Calculated properties

[HSE06-D3(BJ) on r2SCAN+rVV10 geometries] MoS2/MoS2/WS2 trilayer (bottom to top) with AbA BaB AbA stacking, sites labeled bottom to top, uppercase for anions and lowercase for cations, strained to the same lattice parameter (remark: not checked against measurements): Δφ (electrostatic potential in vacuum, above minus below) = 23.8 mV, P_2D (out of plane, positive upward) = 0.211 pC/m
[optB86b-vdW] 2L α-In2Se3 (AbBcA/BaCcB, tetrahedral sides outward), 4 GPa pressure applied perpendicular to the layers, first letter is the lowest site, anion sites in capitals (remark: not checked against measurements; a layer's own planes slip at some shifts, so it may keep its form only by symmetry): Δφ (electrostatic potential in vacuum, above minus below) = 61.8 mV, interlayer shear mode of rigid layers = 21.8 cm^-1, ω_LBM (rigid layers) = 38.1 cm^-1, interlayer electrostatic potential difference (top minus bottom, averaged over each layer's atoms) = 61.9 mV
[HSE06-D3(BJ) on r2SCAN+rVV10 geometries] AbC/AcB structure of antiparallel (AP) bilayer SnS2, under +4% biaxial strain, stacking listed bottom to top, anions in uppercase (remark: not checked against measurements): Δφ (electrostatic potential in vacuum, above minus below) = 13.2 mV
[rev-vdW-DF2] a bilayer of MoSSe (S-Mo-Se from the bottom) on WSe2 in AbA AcA stacking, sites lettered from the bottom, anions in capitals, strained to a common lattice (remark: not checked against measurements): Δφ (electrostatic potential in vacuum, above minus below) = 653.3 mV